Simulation summary

We ran DFT-r2SCAN on half-Heusler MgNiSb and found that its transport spin polarization (negative if minority spins dominate) is 0.00 %, its smallest principal plasma frequency is 5.93 eV, its largest plasma energy ħω_p along any direction is 5.93 eV, its ρλ product is 10.4 10⁻¹⁶ Ω m², its resistivity × electron MFP, best axis is 10.4 10⁻¹⁶ Ω m² and its resistivity × electron MFP, worst axis is 10.4 10⁻¹⁶ Ω m².